First-principles data

zinc-blende AlP [F-43m], +1% biaxial strain in the (110) plane, other dimensions held by PBEsol (remark: without LO-TO splitting) → top optical phonon 425 cm-1; vs experiment: unstrained AlP (zincblende, F-43m): zone-centre TO phonon 439.4 cm⁻¹ (single crystal)
In5GaAs6 [P-4m2], at 1 GPa by r2SCAN (remark: doubtful: the pseudopotential, basis or grid may have caused an error; without LO-TO splitting) → top optical phonon 250 cm-1
Ti3NbSi8 [Cm] by PET-MAD-S 1.6 (machine-learned potential) (remark: without LO-TO splitting) → top optical phonon 463 cm-1
Ge3Si3N8 [R-3m] by PET-OMat-S+D3(BJ) (machine-learned potential) (remark: without LO-TO splitting) → top optical phonon 898 cm-1